Within r²SCAN, Pb6S2SeTe3 (C2/m) (+1.5% biaxial strain parallel to (001)) is found to have a calculated smallest direct gap of 0.919 eV.

SrPd2In (Pmma) (-2% biaxial strain parallel to (001)) was studied in r²SCAN, where its density of states within about 0.2 eV of the Fermi level equals 0.385 states/eV per atom, its energy relative to the unstrained cell equals 7.826 meV/atom and its mean in-plane stress, positive in tension equals -2.825 GPa.

Nb2WVO8 (Cmmm) was studied in GGA-PBEsol (remark: not the ground state; doubtful), where its formation energy equals -2.40 eV/atom.

Within MACE-MPA-0 (machine-learned potential), Y6IrO12 (R-3) is found to have a volume of 13.9 Å³/atom.

Within LDA, LaLu2TaO7 (Cmcm) (remark: doubtful: it includes the strain energy of another functional's geometry) is found to have a formation energy of -3.73 eV/atom.

LuHI2 (P63/mmc) was studied in vdW-DF, where its hole mass (harmonic mean over directions) equals 1.132 m_e.

HfTi2Cr2N5 (R3m) (R3m configuration, 30% heteroatomic pairs) was studied in GGA-PBEsol (remark: not the ground state), where its net magnetic moment equals 0.41 μB/atom.

Cu3AsSe4 (P-43m) (-3% uniaxial strain along [001]) was studied in PET-OMat-S (machine-learned potential), where its energy relative to the unstrained cell equals 2.035 meV/atom and its uniaxial stress, positive in tension equals -0.965 GPa.

Ba2CaRuS6 (I4/m) was studied in MACE-MPA-0 (machine-learned potential), where its elastic constant C44 equals 16.75 GPa, its Poisson's ratio (Hill average) equals 0.337, its longitudinal speed of sound in a polycrystal equals 4.560 km/s, its transverse speed of sound in a polycrystal equals 2.262 km/s and its elastic Debye temperature equals 259.5 K.

Within HSE, CMn2 (C2/m) (+−+− spin arrangement) is found to have a calculated band gap of 0.00 eV.

Within MACE-MPA-0+D3(BJ) (machine-learned potential), Sn3S2Se4 (P3m1) is found to have a bulk modulus of 31 GPa.

NpBr4 (I41/amd) was studied in PBEsol+SOC (remark: doubtful), where its calculated band gap equals 0.00 eV.

Within r²SCAN, Al3Sc2In2N7 (I4/mmm) (+0.75% biaxial strain parallel to (001)) is found to have a volume of 10.7 Å³/atom.

Within HSE, Nb3InN (Cmcm) is found to have a density of states within about 0.2 eV of the Fermi level of 0.509 states/eV per atom, a shear modulus (Hill average) of 51.45 GPa, a Young's modulus (Hill average) of 140.6 GPa, a Poisson's ratio (Hill average) of 0.366, a longitudinal speed of sound in a polycrystal of 5.333 km/s and a transverse speed of sound in a polycrystal of 2.452 km/s.

Mo4Ir2PtAg (Pmm2) (+2.25% biaxial strain parallel to (001)) was studied in SCAN, where its density of states within about 0.2 eV of the Fermi level equals 0.553 states/eV per atom.

Within r²SCAN, HfZrOsCo (F-43m) is found to have a density of 12.74 g/cm³, a mean distance to the nearest neighbour of 2.800 Å, a lattice constant a of 6.467 Å and a mean distance from the Os site to its 8 nearest neighbours of 2.800 Å.

Al4CO4 (Cmc21) (+1% uniaxial strain along [100]) was studied in r²SCAN, where its onset of strong absorption (10 per μm) equals 5.639 eV, its reflectance at 589 nm equals 8.385 %, its refractive index at 589 nm equals 1.815, its extinction coefficient at 589 nm equals 0.000, its refractive index at 193 nm equals 2.270 and its extinction coefficient at 193 nm equals 0.411. In experiments on unstrained Al4CO4 (orthorhombic), the refractive index is 1.985 (at 589 nm, least principal value).

Nb2CoIrSi2 (P-4m2) was studied in GGA-PBEsol (remark: doubtful), where its mean electron effective mass equals 0.19 m_e.

Within HSE, CuPN2 (I-42d) (-2.4% biaxial strain in the (001) plane) is found to have a calculated smallest direct gap of 3.766 eV, a median energy of the optical transitions of 10.25 eV, an energy relative to the unstrained cell of 10.45 meV/atom and a mean in-plane stress, positive in tension of -7.290 GPa.

Within GGA-PBEsol, Os2B3 (P63/mmc) (remark: doubtful) is found to have an elastic constant C13 of 213.5 GPa.

Within LDA, CaRhPdGe2 (I-4m2) is found to have a calculated band gap of 0.00 eV.

Within GGA-PBEsol, Zn4MnSe4Te (I-4) is found to have an elastic constant C33 of 79.29 GPa, an elastic constant C44 of 31.97 GPa, a largest spin moment on one atom of 4.215 μB, a Poisson's ratio (Hill average) of 0.326, a longitudinal speed of sound in a polycrystal of 4.135 km/s and a transverse speed of sound in a polycrystal of 2.102 km/s.

In8AlGaP6Sb4 (C2) was studied in r²SCAN, where its formation energy equals -0.29 eV/atom.

VIrSi (P-62m) was studied in OFR2, where its calculated band gap equals 0.00 eV.